Crystal, Case, Theory, Remark, "Molecular E_ads, negative for exothermic adsorption [eV]"
amorphous SiO2 with 4.1 Si-CH3 groups/nm², "RuO4 adsorbed, supercell area of 1.45 nm²", optB88-vdW//r2SCAN+rVV10, "not checked against measurements; a lower, reacted state exists; one patch of a glass that a learned potential made; the slab may have a lower form", -0.65